crystal  symmetry  system  theory  remark  result
RuPd2NiGe2  P4_2/nmc, no. 137  -  PET-OMat-S (machine-learned potential)  -  stiffness matrix element C44 27.04 GPa; isotropic Poisson ratio (VRH) 0.389; polycrystalline longitudinal elastic wave velocity vl 4.606 km s⁻¹; transverse sound velocity vt of the polycrystalline aggregate 1.960 km s⁻¹; Debye characteristic temperature from elastic data 269.1 K
Ti2TeSe6  -  substitutional vanadium on the Te site in a sheet, 1/5 substitution  r²SCAN+D3(BJ)  -  calculated E_LUMO − E_HOMO 0.175 eV
ZrAuIn  P63/mmc  (11-20) surface, 4.8 Å film  r²SCAN+SOC  -  density of states N(E) averaged over approximately EF ± 0.2 eV 0.968 states/eV per atom
LaNi2In  Pmma, no. 51  substitutional Hg on the In site (Hg_{In}), 1/8 substitution  DFT-HSE06  -  substitution energy E_sub 0.24 eV
HfTi3Rh4Si4  Pm, no. 6  -  DFT-r2SCAN  -  mean nearest-neighbour (NN) distance of titanium for a coordination number of 11 2.814 angstrom; mean nearest-neighbour (NN) distance of hafnium for a coordination number of 11 2.844 angstrom
Zr8C5N3  R-3m  O substituting for N, 1 in 6  DFT-PBEsol  -  density of states N(E) averaged over approximately EF ± 0.4 eV 0.248 states/eV per atom
Ti2SbTe2  R-3m  -  r²SCAN+D3(BJ)  -  enthalpy of formation -0.67 eV atom⁻¹
HfZr2O  Pnna  neutral Zr interstitial, 32-atom cell, from the pure elements  DFT-HSE06  doubtful: it includes the strain energy of another functional's geometry  defect formation enthalpy ΔHf 4.59 eV